Calculated properties

otherwise hydrogen-covered silicon (110) face, band of the Si-Si stretch of SiH2 bonded to two Si (mixed with the Si-Si stretch of SiH3 bonded to Si; motion of the slab's own bonds; one mode per cell) at the reacting site after the step Si2H6(g) → Si2H5* + H* (at two bonded surface atoms (bare Si and bare Si)), cell covering 1.3 square nanometres by PBEsol (remark: not checked against measurements; the product may have lower forms; rough, from few k-points) → infrared intensity (per cell, summed over both in-plane directions) 11 km/mol
amorphous SiO2 with 4.1 OH per nm², band of the O-H stretch of hydrogen-bonded OH bonded to Si (the lower in wavenumber of 2 such; one mode per cell) at the reacting site before the step O-H* + Hf(NEtMe)4 → O-Hf(NEtMe)3* + HNEtMe, 1.5 nm² cell by r2SCAN+rVV10 (remark: not checked against measurements; one small patch, and a learned potential made the glass) → infrared intensity (per cell, field normal to the surface) 0.1 km/mol